Computed values

DFT-LDA gives a (001) superlattice of rutile TiO2 and HfO2 (3 and 3 cation planes in turn, stress-free, space group Amm2, the ideal rutile cell's axes a ≤ b) (remark: the same calculation in PBEsol on the r2SCAN+rVV10 structure missed its lab check; functionals give different space groups) an optical permittivity along a of 5.82, an optical permittivity along b of 5.82 and an optical permittivity along c of 6.59.
DFT (PBEsol) predicts that perovskite SrTiO3 with 1 Zn for Ti and 2 Nb for Ti in 8 formula units (lowest arrangement found, stress-free, space group P1, pseudocubic axes a ≤ b ≤ c) (remark: the same calculation in PBEsol on the r2SCAN+rVV10 structure missed its lab check; functionals give different space groups) has an optical permittivity along a of 5.76, an optical permittivity along b of 5.75 and an optical permittivity along c of 5.68.
DFT-LDA gives rutile TiO2 with 2 Al for Ti and 2 interstitial H in 8 formula units (lowest arrangement found, stress-free, space group P1, the ideal rutile cell's axes a ≤ b) (remark: the same calculation in PBEsol on the r2SCAN+rVV10 structure missed its lab check) an optical permittivity along a of 5.72, an optical permittivity along b of 5.82 and an optical permittivity along c of 6.77.
DFT (PBEsol) predicts that rutile TiO2 ((001) film strained 25% of the way to the lattice of RuO2, space group P42/mnm, the ideal rutile cell's axes a ≤ b) (remark: the same calculation in PBEsol on the r2SCAN+rVV10 structure missed its lab check) has an optical permittivity along a of 7.43, an optical permittivity along b of 7.43 and an optical permittivity along c of 8.81.
DFT (PBEsol) gives the perovskite compound SrTiO₃ ((111) film at +2% biaxial strain, space group Cc, pseudocubic axes a ≤ b ≤ c) (remark: the same calculation in PBEsol on the r2SCAN+rVV10 structure missed its lab check; functionals give different space groups) an optical permittivity along a of 5.82, an optical permittivity along b of 5.95 and an optical permittivity along c of 5.93.
DFT-LDA gives an anatase TiO₂ supercell of 8 formula units with 1 Mg and 2 Sb substituting for Ti (stress-free P2 structure, lowest-energy arrangement identified, parent anatase axes, a ≤ b) (remark: the same calculation in PBEsol on the r2SCAN+rVV10 structure missed its lab check) an optical permittivity along a of 5.35, an optical permittivity along b of 5.35 and an optical permittivity along c of 5.16.
DFT-LDA gives TiO₂ (rutile) ((101) film at -2% biaxial strain, space group P21/c, the ideal rutile cell's axes) (remark: the same calculation in PBEsol on the r2SCAN+rVV10 structure missed its lab check) an optical permittivity along a of 7.61, an optical permittivity along b of 7.52 and an optical permittivity along c of 8.76.
DFT-LDA gives Hf-doped rutile TiO₂ (1 Hf replacing Ti in 8 formula units) ((001) film biaxially strained by -2%, space group C2/m, indexed on the ideal rutile cell with a ≤ b) (remark: the same calculation in PBEsol on the r2SCAN+rVV10 structure missed its lab check) an optical permittivity along a of 7.15, an optical permittivity along b of 7.15 and an optical permittivity along c of 8.17.
PBEsol on r2SCAN+rVV10 geometries gives perovskite SrTiO3 with 1 Hf for Ti in 4 formula units ((110) film clamped to the lattice of SrRuO3, space group P1, pseudocubic axes a ≤ b) (remark: this method missed its lab check; for one orientation of the dopants) an optical permittivity along a of 5.61, an optical permittivity along b of 5.64 and an optical permittivity along c of 5.64.
DFT-LDA predicts that rutile TiO2 with 1 Sc for Ti and 1 Ta for Ti in 8 formula units (lowest arrangement found, stress-free, space group Cm, the ideal rutile cell's axes a ≤ b) (remark: the same calculation in PBEsol on the r2SCAN+rVV10 structure missed its lab check; functionals give different space groups) has an optical permittivity along a of 6.73, an optical permittivity along b of 6.73 and an optical permittivity along c of 7.75.
PBEsol on r2SCAN+rVV10 geometries gives Ruddlesden-Popper-type Sr₃Ti₂O₇ ((001) film clamped to the lattice of SrRuO3, space group I4/mmm, the ideal Ruddlesden-Popper cell's axes a ≤ b) (remark: this method missed its lab check) an optical permittivity along a of 5.53, an optical permittivity along b of 5.53 and an optical permittivity along c of 5.27.
DFT (PBEsol) predicts that a (110) superlattice of rutile TiO2 and GeO2 (1 and 3 cation planes in turn, stress-free, space group Pmm2, the ideal rutile cell's axes a ≤ b) (remark: the same calculation in PBEsol on the r2SCAN+rVV10 structure missed its lab check) has an optical permittivity along a of 4.99, an optical permittivity along b of 4.99 and an optical permittivity along c of 5.68.
PBEsol on r2SCAN+rVV10 geometries gives rutile TiO2 with 1 La for Ti and 1 V for Ti in 8 formula units (lowest arrangement found, stress-free, space group P1, the ideal rutile cell's axes a ≤ b) (remark: this method missed its lab check; the rutile cell is partly reconstructed) an optical permittivity along a of 5.66, an optical permittivity along b of 5.62 and an optical permittivity along c of 6.32.
DFT-LDA predicts that Ruddlesden-Popper-type Ba₂TiO₄ ((001) film at +2% biaxial strain, space group Cmcm, the ideal Ruddlesden-Popper cell's axes a ≤ b) (remark: the same calculation in PBEsol on the r2SCAN+rVV10 structure missed its lab check) has an optical permittivity along a of 5.08, an optical permittivity along b of 5.08 and an optical permittivity along c of 5.06.
PBEsol on r2SCAN+rVV10 geometries predicts that an anatase TiO₂ supercell of 8 formula units with 4 In and 4 Sb substituting for Ti (lowest-energy configuration found, relaxed to zero stress, space group I4̄m2, parent anatase axes with a ≤ b) (remark: this method missed its lab check) has an optical permittivity along a of 4.25, an optical permittivity along b of 4.25 and an optical permittivity along c of 4.23.
PBEsol on r2SCAN+rVV10 geometries predicts that Ba/F co-substituted anatase TiO₂ with 1 Ba on the Ti sublattice and 2 F on the O sublattice per 8 f.u. (lowest-energy configuration found, relaxed to zero stress, space group P4̄2m, parent anatase axes with a ≤ b) (remark: this method missed its lab check) has an optical permittivity along a of 5.58, an optical permittivity along b of 5.58 and an optical permittivity along c of 5.39.
r2SCAN+rVV10 predicts that Ruddlesden-Popper-type Sr₃Ti₂O₇ (film with +0.5% equibiaxial strain in the (001) plane, I4/mmm symmetry, Ruddlesden-Popper prototype cell axes, a ≤ b) (remark: not checked against measurements; from finite fields, so perhaps 2-3% low) has an optical permittivity along a of 4.95, an optical permittivity along b of 4.95 and an optical permittivity along c of 4.80.
DFT (PBEsol) gives the perovskite compound CaTiO₃ (P21/m film in (001) orientation, in-plane lattice locked to LaNiO₃, pseudocubic axes labeled so that a ≤ b) (remark: the same calculation in PBEsol on the r2SCAN+rVV10 structure missed its lab check; its symmetry isn't settled) an optical permittivity along a of 6.28, an optical permittivity along b of 6.28 and an optical permittivity along c of 6.27.
DFT-LDA predicts that TiO₂ (rutile) ((101) film commensurately strained to RhO₂, P21/c symmetry, axes in the ideal rutile setting) (remark: the same calculation in PBEsol on the r2SCAN+rVV10 structure missed its lab check) has an optical permittivity along a of 7.66, an optical permittivity along b of 7.41 and an optical permittivity along c of 8.80.
DFT (PBEsol) gives a periodic (001) heterostructure of rutile-structured TiO₂ and SiO₂ (2 and 2 cation planes in turn, stress-free, space group P21, the ideal rutile cell's axes a ≤ b) (remark: the same calculation in PBEsol on the r2SCAN+rVV10 structure missed its lab check) an optical permittivity along a of 5.62, an optical permittivity along b of 5.60 and an optical permittivity along c of 6.30.
DFT-LDA predicts that C-doped SrTiO₃ perovskite (1 C replacing Ti per 4 f.u.) (stress-free, space group P1, pseudocubic axes a ≤ b ≤ c) (remark: the same calculation in PBEsol on the r2SCAN+rVV10 structure missed its lab check) has an optical permittivity along a of 4.68, an optical permittivity along b of 4.82 and an optical permittivity along c of 4.86.
DFT-LDA gives Ruddlesden-Popper Ca2SnO4 (stress-free, space group Pbca, the ideal Ruddlesden-Popper cell's axes a ≤ b) (remark: the same calculation in PBEsol on the r2SCAN+rVV10 structure missed its lab check) an optical permittivity along a of 3.96, an optical permittivity along b of 3.96 and an optical permittivity along c of 3.86.
DFT-LDA predicts that a (111)-oriented SrTiO₃/SrSnO₃ perovskite superlattice (2 and 2 cation planes in turn, stress-free, space group Pc, pseudocubic axes a ≤ b ≤ c) (remark: the same calculation in PBEsol on the r2SCAN+rVV10 structure missed its lab check) has an optical permittivity along a of 5.05, an optical permittivity along b of 5.09 and an optical permittivity along c of 5.09.
DFT-LDA gives a (110) superlattice of rutile TiO2 and SnO2 (3 and 1 cation planes in turn, stress-free, space group P1, the ideal rutile cell's axes a ≤ b) (remark: the same calculation in PBEsol on the r2SCAN+rVV10 structure missed its lab check; the rutile cell can't hold a distortion that may lower it) an optical permittivity along a of 6.10, an optical permittivity along b of 6.06 and an optical permittivity along c of 7.44.
DFT-LDA predicts that Sn-doped CaTiO₃ perovskite (4 Sn replacing Ti per 8 f.u.) (one quasirandom arrangement, vanishing stress tensor, sp. gr. P1, pseudocubic directions labeled so that a ≤ b ≤ c) (remark: the same calculation in PBEsol on the r2SCAN+rVV10 structure missed its lab check) has an optical permittivity along a of 5.00, an optical permittivity along b of 5.00 and an optical permittivity along c of 5.00.
PBEsol on r2SCAN+rVV10 geometries predicts that In-substituted anatase TiO₂ with 2 In on the Ti sublattice and 1 vacancy on the O sublattice per 24 f.u. (lowest-energy configuration found, zero stress, space group Pmm2, ideal anatase axes a ≤ b) (remark: this method missed its lab check) has an optical permittivity along a of 6.53, an optical permittivity along b of 6.21 and an optical permittivity along c of 5.95.
DFT (PBEsol) predicts that rutile TiO2 with 6 Sn for Ti in 8 formula units (one quasi-random cell, stress-free, space group Cm, the ideal rutile cell's axes a ≤ b) (remark: the same calculation in PBEsol on the r2SCAN+rVV10 structure missed its lab check) has an optical permittivity along a of 4.97, an optical permittivity along b of 4.97 and an optical permittivity along c of 5.60.
DFT (PBEsol) gives the perovskite compound BaTiO₃ (P4mm film in (001) orientation, in-plane lattice locked to SrRuO₃, pseudocubic axes labeled so that a ≤ b) (remark: the same calculation in PBEsol on the r2SCAN+rVV10 structure missed its lab check) an optical permittivity along a of 6.32, an optical permittivity along b of 6.32 and an optical permittivity along c of 5.42.
DFT (PBEsol) gives an anatase TiO₂ supercell of 12 formula units with 2 Zn and 4 Ta substituting for Ti (lowest-energy configuration found, relaxed to zero stress, space group P1̄, parent anatase axes with a ≤ b) (remark: the same calculation in PBEsol on the r2SCAN+rVV10 structure missed its lab check) an optical permittivity along a of 5.89, an optical permittivity along b of 5.89 and an optical permittivity along c of 5.39.
DFT (PBEsol) predicts that Sc-substituted rutile TiO₂ (8-f.u. supercell, 2 Sc_Ti, 1 oxygen vacancy) (lowest-energy arrangement considered, (101) film with in-plane lattice parameters fixed to those of MoO₂, SG P1, axes as in ideal rutile) (remark: the same calculation in PBEsol on the r2SCAN+rVV10 structure missed its lab check) has an optical permittivity along a of 5.46, an optical permittivity along b of 5.70 and an optical permittivity along c of 6.38.
DFT (PBEsol) gives Ruddlesden-Popper-type Sr₄Ti₃O₁₀ ((001) film at -3% biaxial strain, space group Cmce, the ideal Ruddlesden-Popper cell's axes a ≤ b) (remark: the same calculation in PBEsol on the r2SCAN+rVV10 structure missed its lab check; the Ruddlesden-Popper cell can't hold tilts that may lower it) an optical permittivity along a of 5.82, an optical permittivity along b of 5.82 and an optical permittivity along c of 5.43.
DFT-LDA predicts that Ruddlesden-Popper Sr2TiO4 ((001) film at +2% biaxial strain, space group I4/mmm, the ideal Ruddlesden-Popper cell's axes a ≤ b) (remark: the same calculation in PBEsol on the r2SCAN+rVV10 structure missed its lab check) has an optical permittivity along a of 5.08, an optical permittivity along b of 5.08 and an optical permittivity along c of 4.87.